First-principles data

crystal & symmetry & functional & result \\
\hline
Al$_2$As$_3$Ga$_4$N$_3$ & P$\bar{4}$m2, No. 115 & PET-OMat-S (machine-learned potential) & C44 58.67 GPa; Poisson's ratio (Hill) 0.261; empirically predicted hardness H$_V$ 8.125 GPa; polycrystalline longitudinal elastic wave velocity v$_l$ 5.794 km/s; polycrystalline transverse sound velocity 3.295 km/s; Debye temperature from elastic wave velocities 426.3 K \\
ZrTi2TaGe2 & P4mm & PET-OMat-S (machine-learned potential) & C44 81.13 GPa; Poisson's ratio (Hill) 0.302 \\